Ga2Sr (No. 191)
functional: DFT (PBEsol)
density of states within about 0.2 eV of the Fermi level: 0.437 states/eV per atom
mean Fermi velocity: 5.632 10⁵ m/s